DFT results

When Ga-site Li in monoclinic gallia (charge -1, spin 1/2, on the Ga site with 4 O at a mean 1.84 Å, about Cs symmetry, nucleus: O with 2 Ga at 2.01 Å and 1 Li at 2.03 Å, with the most spin) is calculated with HSE06 hybrid DFT, the principal ¹⁷O hyperfine value (smallest in size) is 85.1 MHz, the principal ¹⁷O hyperfine value (middle in size) is 87.6 MHz, the principal ¹⁷O hyperfine value (largest in size) is -315 MHz and the core-polarization part of the isotropic ¹⁷O hyperfine coupling is 114 MHz.
We ran HSE06 hybrid DFT on the N-vacancy pair (N$_{\mathrm{O}}$–V$_{\mathrm{Y}}$) in cubic yttrium(III) oxide (charge -1, spin 1/2, on the Y site with 6 O at a mean 2.28 Å, about C1 symmetry, nucleus: O with 1 N at 1.38 Å and 2 Y at 2.37 to 2.44 Å, 1.38 Å from the atom with the most spin) (remark: this charge is never the stable one) and found that its principal ¹⁷O hyperfine value (smallest in size) is 11.4 MHz, its principal ¹⁷O hyperfine value (middle in size) is 14.4 MHz, its principal ¹⁷O hyperfine value (largest in size) is -98.3 MHz and its core-polarization part of the isotropic ¹⁷O hyperfine coupling is 29.7 MHz.
We ran HSE06 hybrid DFT on the La-La pair (La$_{\mathrm{Zr}}$–La$_{\mathrm{Zr}}$) in m-zirconium oxide (charge -1, spin 1/2, about C1 symmetry, nucleus: O with 3 Zr at 2.06 to 2.15 Å, 2.56 Å from the atom with the most spin) (remark: this charge is never the stable one) and found that its principal ¹⁷O hyperfine value (smallest in size) is -2.78 MHz, its principal ¹⁷O hyperfine value (middle in size) is -2.83 MHz, its principal ¹⁷O hyperfine value (largest in size) is -36.8 MHz and its core-polarization part of the isotropic ¹⁷O hyperfine coupling is 9.42 MHz.
When the La-Si pair (La$_{\mathrm{Hf}}$–Si$_{\mathrm{Hf}}$) in hafnium zirconate [No. 7] (polar orthorhombic phase, Hf and Zr in alternate (001) planes, charge 0, spin 1/2, about C1 symmetry, nucleus: O with 1 O at 2.09 Å, 1 Hf at 2.14 Å and 2 Zr at 2.17 to 2.26 Å, with the most spin) is calculated with HSE06 hybrid DFT (remark: a lower, rearranged state exists), the principal ¹⁷O hyperfine value (smallest in size) is 25.1 MHz, the principal ¹⁷O hyperfine value (middle in size) is 26.2 MHz, the principal ¹⁷O hyperfine value (largest in size) is -276 MHz and the core-polarization part of the isotropic ¹⁷O hyperfine coupling is 86.2 MHz.
When Zn-site Pd in wurtzite zinc monoxide [No. 186] (charge 0, spin 1, about Cs symmetry, nucleus: O with 4 Zn at 1.97 to 1.99 Å, 5.11 Å from the atom with the most spin, mean of 3 alike) is calculated with HSE06 hybrid DFT, the principal ¹⁷O hyperfine value (smallest in size) is -0.75 MHz, the principal ¹⁷O hyperfine value (middle in size) is -0.76 MHz, the principal ¹⁷O hyperfine value (largest in size) is -1.82 MHz and the core-polarization part of the isotropic ¹⁷O hyperfine coupling is 0.22 MHz.
We ran HSE06 hybrid DFT on Y on Hf's site next to interstitial Cu in monoclinic HfO2 [P21/c] (charge -1, spin 1/2, about C1 symmetry, nucleus: O with 4 Hf at 2.10 to 2.32 Å and 1 Cu at 2.19 Å, 2.19 Å from the atom with the most spin) (remark: this charge is never the stable one) and found that its principal ¹⁷O hyperfine value (smallest in size) is -42.2 MHz, its principal ¹⁷O hyperfine value (middle in size) is -42.3 MHz, its principal ¹⁷O hyperfine value (largest in size) is -73.7 MHz and its core-polarization part of the isotropic ¹⁷O hyperfine coupling is 7.85 MHz.
When vanadium (V, which isn't a vacancy) on Ti's site in anatase TiO2 [I41/amd] (charge -1, spin 1, about C2v symmetry, nucleus: O with 2 Ti at 1.88 to 1.95 Å and 1 V at 1.97 Å, 1.97 Å from the atom with the most spin, mean of 2 alike) is calculated with HSE06 hybrid DFT, the principal ¹⁷O hyperfine value (smallest in size) is 3.47 MHz, the principal ¹⁷O hyperfine value (middle in size) is 5.13 MHz, the principal ¹⁷O hyperfine value (largest in size) is 5.78 MHz and the core-polarization part of the isotropic ¹⁷O hyperfine coupling is -0.89 MHz.
We ran HSE06 hybrid DFT on the Y-Y pair (Y$_{\mathrm{Zr}}$–Y$_{\mathrm{Zr}}$) in tetragonal zirconium(IV) silicate [No. 141] (charge -1, spin 1/2, about Cs symmetry, nucleus: O with 1 Si at 1.68 Å and 2 Y at 2.34 to 2.47 Å, with the most spin) and found that its principal ¹⁷O hyperfine value (smallest in size) is 74.1 MHz, its principal ¹⁷O hyperfine value (middle in size) is 75.5 MHz, its principal ¹⁷O hyperfine value (largest in size) is -279 MHz and its core-polarization part of the isotropic ¹⁷O hyperfine coupling is 98.6 MHz.
When the Al-N pair (Al$_{\mathrm{Si}}$–N$_{\mathrm{O}}$) in tetragonal hafnium(IV) silicate [No. 141] (charge +3, spin 1/2, about C1 symmetry, nucleus: O with 1 Si at 1.63 Å and 2 Hf at 2.14 to 2.22 Å, 3.14 Å from the atom with the most spin) is calculated with HSE06 hybrid DFT, the principal ¹⁷O hyperfine value (smallest in size) is -0.32 MHz, the principal ¹⁷O hyperfine value (middle in size) is -0.38 MHz, the principal ¹⁷O hyperfine value (largest in size) is -3.37 MHz and the core-polarization part of the isotropic ¹⁷O hyperfine coupling is 0.64 MHz.
We ran HSE06 hybrid DFT on the Ca-Cl pair (Ca$_{\mathrm{Al}}$–Cl$_{\mathrm{O}}$) in alpha-aluminium oxide (charge +1, spin 1/2, about C1 symmetry, nucleus: O with 4 Al at 1.87 to 2.22 Å and 1 O at 2.09 Å, with the most spin) and found that its principal ¹⁷O hyperfine value (smallest in size) is 21.5 MHz, its principal ¹⁷O hyperfine value (middle in size) is 21.7 MHz, its principal ¹⁷O hyperfine value (largest in size) is -237 MHz and its core-polarization part of the isotropic ¹⁷O hyperfine coupling is 72.4 MHz.
We ran HSE06 hybrid DFT on the Ga-Cu pair (Ga$_{\mathrm{Si}}$–Cu$_{\mathrm{i}}$) in low quartz (silicon(IV) oxide) (charge +1, spin 1/2, about C1 symmetry, nucleus: O with 1 Si at 1.64 Å, 1 Ga at 1.90 Å and 1 Cu at 1.97 Å, 1.97 Å from the atom with the most spin) and found that its principal ¹⁷O hyperfine value (smallest in size) is -33.5 MHz, its principal ¹⁷O hyperfine value (middle in size) is -33.6 MHz, its principal ¹⁷O hyperfine value (largest in size) is -75.4 MHz and its core-polarization part of the isotropic ¹⁷O hyperfine coupling is 10.4 MHz.
When Mg-site Zr in periclase (magnesium monoxide) (charge +1, spin 1/2, about D4h symmetry, nucleus: O with 6 Mg at 2.07 to 2.11 Å, 4.71 Å from the atom with the most spin, mean of 8 alike) is calculated with HSE06 hybrid DFT, the principal ¹⁷O hyperfine value (smallest in size) is -0.84 MHz, the principal ¹⁷O hyperfine value (middle in size) is -0.87 MHz, the principal ¹⁷O hyperfine value (largest in size) is -1.48 MHz and the core-polarization part of the isotropic ¹⁷O hyperfine coupling is 0.07 MHz.
When Ge-site vanadium in rutile germanium oxide (charge -1, spin 1, about D2h symmetry, nucleus: O with 2 Ge at 1.84 to 1.85 Å and 1 V at 1.97 Å, 1.97 Å from the atom with the most spin, mean of 4 alike) is calculated with HSE06 hybrid DFT, the principal ¹⁷O hyperfine value (smallest in size) is 1.75 MHz, the principal ¹⁷O hyperfine value (middle in size) is 4.14 MHz, the principal ¹⁷O hyperfine value (largest in size) is 5.13 MHz and the core-polarization part of the isotropic ¹⁷O hyperfine coupling is 0.17 MHz.
When Sn-site Cd in rutile tin(IV) oxide [No. 136] (charge +1, spin 3/2, about C1 symmetry, nucleus: O with 2 Sn at 2.02 to 2.06 Å and 1 Cd at 2.14 Å, 2.76 Å from the atom with the most spin) is calculated with HSE06 hybrid DFT, the principal ¹⁷O hyperfine value (smallest in size) is -0.33 MHz, the principal ¹⁷O hyperfine value (middle in size) is -1.06 MHz, the principal ¹⁷O hyperfine value (largest in size) is -34.3 MHz and the core-polarization part of the isotropic ¹⁷O hyperfine coupling is 9.64 MHz.